NaRbS (space group P4/nmm, No. 129) by TASK -> calculated band gap 5.16 eV
Co$_{12}$Sc$_2$P$_7$ (space group P$\bar{6}$, No. 174) by v2-sregTM -> largest spin moment on one atom 0.871 μB
CoPdSn2 (space group P-3m1), (10-10) surface, 10.2 Å film by BLYP -> work function 3.89 eV
SrKSb (10$\bar{1}$0) (space group P6$_3$/mmc, No. 194), 15.0 Å film by DFT-LDA -> work function 3.80 eV
AuK$_2$Rb$_2$Br$_2$Cl (space group P2/m, No. 10) by GGA-PBEsol -> mean electron mass 0.70 m_e
ordered Cs$_2$PdTe$_{0.5}$Se$_{1.5}$ (space group Pm, No. 6) by MACE-MPA-0 (machine-learned potential) -> elastic Debye temperature 143.6 K
Co$_2$Sc$_5$Te (space group Fmmm, No. 69), Ta incorporated on the Sc sublattice (Ta$_{Sc}$) (4-fold site), 1 in 20 by PET-MAD-S 1.6 (machine-learned potential) -> substitution energy 0.07 eV
Cr$_2$Sc$_2$CSi$_2$ (space group C2/m, No. 12) by vdW-DF-cx -> density of states within about 0.2 eV of the Fermi level 0.377 states/eV per atom
BaSbAsO6 (space group P312), neutral H interstitial, 27-atom cell by r2SCAN meta-GGA -> largest shift of a host atom 0.916 Å
LaBa$_8$ (space group I4/mmm, No. 139), neutral Ba monovacancy (V$_{Ba}$) (next to 10 Ba and 2 La), 27-atom cell by r2SCAN meta-GGA -> mean outward shift of the defect site's first shell of neighbours -0.086 Å, largest shift of a host atom 0.708 Å
Sn$_4$Ag$_{11}$Ni (space group Pmm2, No. 25), In incorporated on the Ag sublattice (In$_{Ag}$) (site 1 of 7), 1 in 22 by HSE06 hybrid DFT -> density of states within about 0.4 eV of the Fermi level 0.278 states/eV per atom
In5P4As (space group R-3m) by r2SCAN meta-GGA -> lattice constant a 3.903 Å, lattice constant c 48.16 Å, density 6.060 g/cm³, mean distance to the nearest neighbour 2.744 Å, shortest distance between two atoms 2.722 Å
AlV$_6$Ge (space group Pm$\bar{3}$, No. 200) by r2SCAN+rVV10 -> density of states within about 0.4 eV of the Fermi level 1.189 states/eV per atom, spin polarisation near the Fermi level -16.26 %, largest spin moment on one atom 0.305 μB
antiperovskite NiFe$_3$N, Pd incorporated on the Ni sublattice (Pd$_{Ni}$), 1 in 8 by sX-LDA (remark: doubtful: the cells may be in different spin or electronic states, so their differences needn't come from the stated change) -> net spin moment of the cell 91.57 μB, largest spin moment on one atom 3.722 μB
IrBa$_2$O$_6$ (space group Fm$\bar{3}$m, No. 225), neutral Ba monovacancy (V$_{Ba}$), 72-atom cell, from the pure elements by GGA-PBEsol -> defect formation energy 8.22 eV
Sn$_2$GaNb$_5$ (space group C2/c, No. 15), neutral Sn monovacancy (V$_{Sn}$), 32-atom cell by HSE03 -> density of states within about 0.4 eV of the Fermi level 0.543 states/eV per atom